Computed values

* model structure 3 for the SiO2-on-Si(001) system, O atom (bonded to 3 Si at 1.75 to 1.82 Å; 2.1 Å from the defect's centre; 2.1 Å into the Si from the interface) at a regular Si-Si bond with added H (charge +1; 1.1 Å into the Si from the interface) in a stack: r2SCAN ΔSCF on HSE06 geometries (remark: atoms' shifts narrowly missed their lab check; one small model of the interface; the named bond stays whole, and another breaks; includes this model's interface dipole) O 1s chemical shift from the average binding energy in the bulk-like region of the amorphous SiO2 in the absence of the defect 0.52 eV
* gas-phase dissociative ionization e⁻ + SiH3(OMe) → SiH3⁺ + OCH3 + 2 e⁻: B2GP-PLYP-D3(BJ)//ωB97X-D3(BJ) (remark: not checked against measurements) 0 K thermochemical limit for the reaction 12.71 eV
* α-cristobalite SiO2(101) with 4.9 single silanols per nm², band of the O-H stretch of OH bonded to Si (the lower in wavenumber of 2 such; one mode per cell) at the reacting site after the step Hf-O-H* + HfCl4 → Hf-O-HfCl3* + HCl (earlier: HfCl4 binds at O-H and loses Cl as HCl, then H2O replaces the grafted group's Cl with OH, releasing HCl (three times)), 1.6 nm² cell: rev-vdW-DF2 (remark: the product may have lower forms) ⟨d⟩ of the stretching bonds 0.978 angstrom
* Si3N4, PKA on the N sublattice, β-Si3N4 structure, off the threefold axes, bonded to 3 Si, 182-atom cell at 0 K, kicked about 3° off [-1010], 55° from pointing at a bonded neighbour, on a line that passes 0.5 Å from the N atom 4.1 Å ahead: r2SCAN molecular dynamics greatest distance of the primary recoil atom from its original site for an initial kinetic energy of 11.9 eV 1.76 angstrom, greatest distance of the primary recoil atom from its original site for an initial kinetic energy of 14.3 eV 2.15 angstrom, greatest distance of the primary recoil atom from its original site for an initial kinetic energy of 15.7 eV 2.86 angstrom, greatest distance of the primary recoil atom from its original site for an initial kinetic energy of 17.2 eV 3.95 angstrom